{"compound": "Heusler AlTaNi2", "system": "partner: Al(111)", "method": "r2SCAN+rVV10", "r2SCAN+rVV10 work of adhesion W_ad with Al(111) [J m⁻²]": 3.36, "r2SCAN+rVV10 wetting ratio with Al(111)": 1.53, "γ_int with Al(111) (r²SCAN+rVV10) [J m⁻²]": 0.21}